Computed values

crystal; space group; functional; plasma energy [eV]; √⟨v_F²⟩ [×10⁵ m/s]; λ × ρ_0 [×10⁻¹⁶ Ω m²]; plasma frequency along the direction where it is lowest [eV]; ω_p,max [eV]; figure of merit ρλ along the optimal transport axis [×10⁻¹⁶ Ω m²]
tetragonal Ti-Ni-Ga compound TiNi9Ga2; P4/mmm; DFT-r2SCAN; 2.80; 2.23; 17.8; 2.41; 2.97; 15.8
orthorhombic Ca-Ni-Pd compound CaNiPd; Imma; DFT-r2SCAN; 3.39; 3.39; 15.9; 3.26; 3.56; 14.5